Computed values

low-density amorphous InGaZnO4 (5.24 g/cm³), O atom (neighbours Ga at 1.77 Å (which has 4 O), Zn at 1.96 Å (4 O), Zn at 1.97 Å (4 O); 2.96 Å from the defect) at an O vacancy holding one H (charge +1; as H on metal; the missing O was bonded to 2 Ga and 1 Zn; nearest metals Ga at 1.8 Å, Zn at 2.0 Å, Ga at 2.7 Å, Zn at 3.1 Å and Zn at 3.6 Å) by r2SCAN meta-GGA (remark: such values missed their lab check; a learned potential made the glass; the sign means little, as η is near 1) => ¹⁷O NMR quadrupolar coupling parameter C_Q -4.59 MHz, quadrupole asymmetry parameter η 0.96
amorphous SiO2 film surface with an areal OH density of 4.1/nm², reaction Mo(CO)6 → Mo(CO)5* + CO at a full inhibitor layer of CF3COOH (bound by CF3COOH + OH* → C2O2F3* + H2O; 3.4 per nm²), at a gas pressure of 10 Pa, in a 1.45 nm² simulation cell by transition-state theory on r²SCAN+rVV10 (remark: not checked against measurements; an unconfirmed saddle; one patch of a glass that a learned potential made; the slab has a lower form; with estimated vibrations) => lg(r_net / s⁻¹) per site, competing pathways excluded, T = 150 °C -14.0, lg(r_net / s⁻¹) per site, competing pathways excluded, T = 250 °C -11.4, lg(r_net / s⁻¹) per site, competing pathways excluded, T = 350 °C -9.6